At the r2SCAN+rVV10 level, LiClF2 [C2] shows a signed distance to the hull of all other phases (positive above) of 95 meV per atom.
According to r2SCAN+rVV10, SrZnSnSe4 [I222] has a signed distance to the hull of all other phases (positive above) of 33 meV per atom.
At the r2SCAN meta-GGA level, MgPtGe [Pnma] shows a signed distance to the hull of all other phases (positive above) of 25 meV per atom and a density of states at the Fermi level of 0.35 per eV per atom.
At the r2SCAN meta-GGA level, Cu3Al [P63/mmc] shows a signed distance to the hull of all other phases (positive above) of -1 meV per atom and a density of states at the Fermi level of 0.30 per eV per atom.
At the r2SCAN meta-GGA level, LiZnNb3O9 [P3c1] shows a signed distance to the hull of all other phases (positive above) of 44 meV per atom.
At the r2SCAN meta-GGA level, ZrTiN [Imma] shows a signed distance to the hull of all other phases (positive above) of 4 meV per atom and a density of states at the Fermi level of 0.49 per eV per atom.
According to r2SCAN+rVV10, La2O2Te [I4/mmm] has a signed distance to the hull of all other phases (positive above) of -220 meV per atom.
At the r2SCAN meta-GGA level, Nb3Re3Si2B [P-62m] shows a signed distance to the hull of all other phases (positive above) of -42 meV per atom.